DFT results

compound, symmetry, functional, remark, orientationally averaged effective hole mass (harmonic average) [mₑ]
CuAuC8N6, Cm, PBEsol+D3, doubtful, 2.233